{"formula": "Mn₃Co₄As", "sg": "No. 139", "xc": "r2SCAN meta-GGA", "magnetic moment per atom [μB/atom]": 1.75}
{"formula": "Y₂TiInN", "sg": "No. 123", "xc": "r2SCAN meta-GGA", "magnetic moment per atom [μB/atom]": 0.36}